First-principles data

[HSE06] zinc(II) oxide, sulfur on the oxygen site neighboring a zinc vacancy, charge +1, spin 1/2, about C1 symmetry, nucleus: Zn with 3 O at 1.92 to 1.93 Å and 1 S at 2.69 Å, 2.69 Å from the atom with the most spin (remark: the isotropic part lacks core polarization): isotropic ⁶⁷Zn hyperfine coupling a = 6.78 MHz, axial ⁶⁷Zn hyperfine coupling b (A∥ = a + 2b) = 4.08 MHz
[PBEsol on HSE06 geometries] β-gallia (C2/m, No. 12), fluorine on the oxygen site neighboring zinc on the gallium site, charge +1, spin 1/2, on the Ga site with 4 O at a mean 1.84 Å and the O site with 3 Ga at a mean 1.91 Å, about C1 symmetry, nucleus: Zn with 3 O at 1.86 to 1.96 Å and 1 F at 2.02 Å, part of the defect, 1.96 Å from the atom with the most spin (remark: the isotropic part lacks core polarization): isotropic ⁶⁷Zn hyperfine coupling a = -10.5 MHz, axial ⁶⁷Zn hyperfine coupling b (A∥ = a + 2b) = -1.50 MHz
[DD-PBE0 on HSE06 geometries] corundum (aluminium oxide), carbon on the aluminum site neighboring zinc on the aluminum site, charge -1, spin 1/2, about C1 symmetry, nucleus: Zn with 6 O at 1.92 to 2.20 Å, part of the defect, 2.84 Å from the atom with the most spin (remark: the isotropic part lacks core polarization): isotropic ⁶⁷Zn hyperfine coupling a = 1.27 MHz, axial ⁶⁷Zn hyperfine coupling b (A∥ = a + 2b) = 0.28 MHz
[PBEsol on HSE06 geometries] InGaZnO4 (P2/m), Rh on Ga's site, Ga and Zn ordered in rows, charge 0, spin 1, about Cs symmetry, nucleus: Zn with 4 O at 1.97 to 1.99 Å, 3.36 Å from the atom with the most spin, mean of 2 alike (remark: the isotropic part lacks core polarization): isotropic ⁶⁷Zn hyperfine coupling a = 4.53 MHz, axial ⁶⁷Zn hyperfine coupling b (A∥ = a + 2b) = 0.81 MHz